crystal & space group & experimental value & theory & result \\
\hline
tetragonal PdNaCs$_{2}$Cl$_{6}$ & I4/mmm & - & r2SCAN+rVV10 & formation energy -1.69 eV/atom \\
tetragonal HfClF$_{3}$ & I4mm & - & r2SCAN meta-GGA & net magnetic moment 0.00 μB/atom \\
hexagonal CdPt$_{4}$La & P6$_{3}$mc & - & r2SCAN meta-GGA & volume 18.9 Å³/atom \\
orthorhombic europous chloride (EuCl$_{2}$) & Pnma & density = 4.9 g/cm³ (PbCl2 type, 298 K, X-ray diffraction) & r2SCAN+rVV10 & density 5.03 g/cm³; cohesive energy 4.51 eV/atom \\
monoclinic FeCrSc$_{2}$Si$_{2}$ & P2$_{1}$/m & - & r2SCAN meta-GGA & largest atomic moment 3.00 μB; magnetisation 0.00 T; size of the spin polarisation at Fermi level 0.0 %; lead of parallel spins over the best other order -164 meV per magnetic atom \\
cubic Sc$_{4}$H$_{7}$ & P$\bar{4}$3m & - & r2SCAN meta-GGA & net magnetic moment 0.00 μB/atom \\
monoclinic AuPH & C2/c & - & r2SCAN meta-GGA & formation energy -0.03 eV/atom \\
orthorhombic Bi$_{2}$PbS$_{4}$ & Pnma & - & r2SCAN+rVV10 & calculated least direct gap 1.34 eV \\
YbMg2Sb2 & P-3m1, No. 164 & - & GGA-PBE & formation energy -0.68 eV/atom \\
tetragonal FeTlS$_{2}$ & I$\bar{4}$2d & - & r2SCAN meta-GGA & formation energy -0.54 eV/atom \\
tetragonal AlNaS$_{2}$ & I$\bar{4}$m2 & - & r2SCANh & formation energy -1.37 eV/atom \\
cubic sodium monosilicide (NaSi) & P$\bar{4}$3n & - & r2SCAN meta-GGA & formation energy -0.07 eV/atom \\